* amorphous InGaZnO4 (cooled at 270 K/ps), In atom (with a share of the trapped electrons; neighbours O at 2.08, 2.14, 2.26, 2.31 and 2.51 Å; nearest metal Zn at 2.89 Å; 1.88 Å from the defect) at an O vacancy (charge 0; the missing O was bonded to 2 In and 2 Zn; nearest metals Zn at 1.5 Å, Zn at 1.9 Å, In at 1.9 Å, In at 2.4 Å and Ga at 3.5 Å): LAK ΔSCF on r2SCAN geometries (remark: not checked against measurements; a learned potential made the glass) In 3d XPS binding energy shift vs. the mean over In atoms in the defect-free film -0.46 eV